{"formula": "titanium trialuminide", "sg": "I4/mmm, #139", "case": "Ag diffusion via vacancies, Al sublattice, paired with V_Al, rich limits at the elemental references or the onset of spontaneous vacancy formation, other compounds not considered", "xc": "PBEsol on r²SCAN geometries", "remark": "the same calculation in r2SCAN missed its lab check; diffusion in real samples may be far faster", "activation energy of diffusion with equilibrium vacancies (Ti-rich) [eV]": 2.87, "activation energy of diffusion with equilibrium vacancies (Al-rich) [eV]": 3.41}